Calculated properties

With HSE06 hybrid DFT, we obtain for Rb3TcO4 [#121] a computed direct band gap of 2.607 eV.